Calculated properties

compound & symmetry & functional & result \\
\hline
NiPd$_2$B & No. 51 & r2SCAN & absorptive part of the interband relative permittivity at 3 eV 12; absorptive part of the interband relative permittivity at 5 eV 5.3 \\
AgGaSn & No. 129 & r2SCAN & absorptive part of the interband relative permittivity at 0.5 eV 79; absorptive part of the interband relative permittivity at 0.75 eV 77; absorptive part of the interband relative permittivity at 1 eV 78; absorptive part of the interband relative permittivity at 1.25 eV 51; absorptive part of the interband relative permittivity at 1.5 eV 34; absorptive part of the interband relative permittivity at 2 eV 22 \\